DFT results

When Sc2MgHfP4 in P2/m is calculated with r²SCAN, the average Bader charge of Sc is 1.71 e, the average Bader charge of Mg is 1.68 e, the average Bader charge of Hf is 1.96 e and the average Bader charge of P is -1.77 e.
When LaV2Al20 in Fd-3m is calculated with r²SCAN, the average Bader charge of La is 1.07 e, the average Bader charge of V is -0.30 e and the average Bader charge of Al is -0.02 e.
When W10O29 in P2/m is calculated with r2SCAN+U, the average Bader charge of W is 3.21 e and the average Bader charge of O is -1.11 e.
When KSi in I4_1/acd, tetragonal is calculated with r²SCAN, the average Bader charge of K is 0.75 e and the average Bader charge of Si is -0.75 e.